DFT results

With hybrid DFT (HSE06), we obtain for Ga5As3Te3 [Cm] a theoretical energy gap of 0.9 eV.

Calculations on tetragonal CuZn2GaTe4 [I-4, No. 82] with hybrid DFT (HSE06) yield a theoretical energy gap of 1.5 eV.

With hybrid DFT (HSE06), we obtain for Mg2In2S5 [P3m1] a theoretical energy gap of 1.4 eV.

Calculations on rhombohedral BiSbTe2S [R3m, No. 160] with HSE06+D3 yield a theoretical energy gap of 0.4 eV.

Calculations on monoclinic Ga(NO2)(NO3)4 [C2, No. 5] with hybrid DFT (HSE06) yield a theoretical energy gap of 3.7 eV.

With HSEsol, we obtain for triclinic Ag16In8Al8PoSe31 [P1, No. 1] a theoretical energy gap of 1.4 eV.

With hybrid DFT (HSE06), we obtain for tetragonal Cd2OSe [I-42d, No. 122] a theoretical energy gap of 0.8 eV.

With hybrid DFT (HSE06), we obtain for triclinic Li8Ta7WO24 [P1, No. 1] a theoretical energy gap of 1.6 eV.

Calculations on cubic lanthanum stannate [Fd-3m, No. 227] with hybrid DFT (HSE06) yield a theoretical energy gap of 4.4 eV. When it is measured, the optical gap is 3.93 eV (cubic, hydrothermal powder, 13 nm crystallites, from absorption edge, UV-vis diffuse reflectance).

With DD-r2SCANH with spin-orbit coupling, we obtain for monoclinic LaSeS [P2_1/c, No. 14] a theoretical energy gap of 0.4 eV.

Calculations on orthorhombic NbNi2Ir [Pmmn, No. 59] with DFT (r2SCAN) yield a theoretical energy gap of 0.0 eV.

With hybrid DFT (HSE06), we obtain for orthorhombic LiAlZrO4 [Imma, No. 74] a theoretical energy gap of 5.5 eV.

With G0W0 with spin-orbit coupling, we obtain for rhombohedral Zn3In2Se6 [R3, No. 146] a theoretical energy gap of 2.1 eV.

Calculations on orthorhombic lithium metatantalate [Pnma, No. 62] with r2SCANh yield a theoretical energy gap of 4.1 eV. In experiments on LiTaO3 (R3c), the band gap is 4.6 eV.

With hybrid DFT (HSE06), we obtain for Cs2CaF4 [I4/mmm] a theoretical energy gap of 8.3 eV.

Calculations on RaCa2O3 [P-3m1] with hybrid DFT (HSE06) yield a theoretical energy gap of 3.7 eV.

With r2SCAN0, we obtain for tetragonal Ba11Sr4LaO16 [I4/mmm, No. 139] a theoretical energy gap of 0.0 eV.

Calculations on Ca12AgV7O32 [P1] with hybrid DFT (HSE06) yield a theoretical energy gap of 2.3 eV.

Calculations on tetragonal CuRh2O4 with hybrid DFT (HSE06) yield a theoretical energy gap of 1.5 eV.

Calculations on Mg2HgTe3 [Cc] with G0W0 with spin-orbit coupling yield a theoretical energy gap of 2.3 eV.

Calculations on triclinic In7VSe20 [P1, No. 1] with hybrid DFT (HSE06) yield a theoretical energy gap of 2.0 eV.

With hybrid DFT (HSE06), we obtain for Sr3CaTi4O12 [C2] a theoretical energy gap of 3.6 eV.

With DD-r2SCANH with spin-orbit coupling, we obtain for CsLi2Cl3 [Pbcn] a theoretical energy gap of 8.9 eV.

Calculations on Ni5ZrO4(BO3)2 [Pnma] with r2SCANh yield a theoretical energy gap of 3.9 eV.